{"compound": "gas-phase RuCl2(CO)2 + CH4 → RuH(CH3)Cl2(CO)2 oxidative addition transition state", "system": "singlet pathway, elementary step 2 of 2", "method": "ωB97X-D3(BJ)", "C–H distance (bond broken in the reaction) [Å]": 2.45, "Mayer bond order of the C–H bond broken in the reaction": 0.00, "distance between the Ru and C atoms that become bonded in the reaction [Å]": 2.07, "Mayer bond order (MBO) of the Ru–C bond created during the reaction": 1.07, "distance between the Ru and H atoms that become bonded in the reaction [Å]": 1.57, "Mayer bond order (MBO) of the Ru–H bond created during the reaction": 0.69}
{"compound": "gas-phase abstraction Co(Me-amd)2 + CH3 → Co(CH3NC(CH3)NCH2)(Me-amd) + CH4", "system": "Me-amd: N,N'-dimethylacetamidinate", "method": "ωB97X-D3(BJ)", "C–H interatomic distance for the bond that reacts in the first reactant [Å]": 1.10, "Mayer bond index for the C-H bond that reacts in the first reactant": 0.96, "Hirshfeld charge of Co in the first reactant [e]": 0.37, "Hirshfeld charge of the reaction-site C atom in the first reactant [e]": -0.07}
{"compound": "the gas-phase abstraction Al(C2H5)3 + F → Al(CH3CH)(C2H5)2 + HF", "method": "ωB97X-D3(BJ)", "C–H interatomic distance for the bond that reacts in the first reactant [Å]": 1.11, "Mayer bond index for the C-H bond that reacts in the first reactant": 0.90, "Hirshfeld charge of Al in the first reactant [e]": 0.57, "Hirshfeld charge of the reaction-site C atom in the first reactant [e]": -0.26}
{"compound": "reactant complex of the gas-phase abstraction Pt(CH3)2(cod) + Br → Pt(cyclo[CH2CH2CHCHCH2CHCHCH])(CH3)2 + HBr", "system": "doublet; cod: 1,5-cyclooctadiene", "method": "ωB97X-D3(BJ)", "C–H distance (bond broken in the reaction) [Å]": 1.10, "Mayer bond order of the C–H bond broken in the reaction": 0.93, "distance between the Br and H atoms that become bonded in the reaction [Å]": 2.84, "Mayer bond order (MBO) of the Br–H bond created during the reaction": 0.00}